Simulation summary

compound; space group; functional; ε′(633 nm); imaginary relative permittivity (2nk) at 633 nm
tetragonal Mg2Rh4InGe; P4/mmm; r²SCAN; 1.4; 19
Ca2Pd3Sb2; C2/m; r²SCAN; -0.45; 13
orthorhombic BaLaZn10; Pmmm; r²SCAN; -2.3; 31
tetragonal Rh2CuAl4; P4/mmm; r²SCAN; -9.3; 4.1
cubic Zr7Bi; Fm-3m; r²SCAN; -1.0; 21
orthorhombic TiNiP; Pnma; r²SCAN; 6.1; 21
L12 Mn3Ge; Pm-3m; r²SCAN; 4.1; 22
rhombohedral Ca3Rh8In; R3m; r²SCAN; -13; 22
monoclinic Rh6Ir2Zn; C2/m; r²SCAN; -30; 34
orthorhombic RhGa2Sn; Cmcm; r²SCAN; -1.8; 28
tetragonal TiPd2Pt; P4/mmm; r²SCAN; 6.8; 49
TaFe4Ru; F-43m; r²SCAN; 5.2; 30
cubic HfAu2Zn; Fm-3m; r²SCAN; -1.5; 10
orthorhombic NiAsTe; Pmn21; r²SCAN; 3.9; 27
monoclinic ZnGa8Al2; C2/m; r²SCAN; -49; 27
orthorhombic TiTaB3; Cmcm; r²SCAN; 1.6; 21
Au5ZnGa; Cmcm; r²SCAN; -14; 17
orthorhombic Y4PtSe3; Cmmm; r²SCAN; 3.6; 4.1
cubic Y4NiIn; F-43m; r²SCAN; 4.1; 20
orthorhombic MgGaSb; Pnma; r²SCAN; 24; 49
LaY2Al9; R-3m; r²SCAN; -10; 26
orthorhombic Mg3RuGa2; Immm; r²SCAN; -1.9; 18
Zr4RhCu; I422; r²SCAN; -6.7; 23
tetragonal Sc3Pt2Au; P4/mmm; r²SCAN; -5.7; 5.8
La3Ag4Sn4; Immm; r²SCAN; 6.7; 20
tetragonal Ta2Ru5AlB2; P4/mbm; r²SCAN; 18; 21
SrLa2Ni; R3m; r²SCAN; -5.4; 12
tetragonal Zr5IrZn4; P4/mmm; r²SCAN; 1.8; 27
NdRh3Si2; Imma; r²SCAN; 2.4; 24
orthorhombic NbW3Te6Se2; Pmm2; r2SCAN+rVV10; 19; 9.5
orthorhombic ScPd8Bi2; Immm; r²SCAN; -4.2; 22
hexagonal MgZr5In3; P63/mcm; r²SCAN; 3.5; 21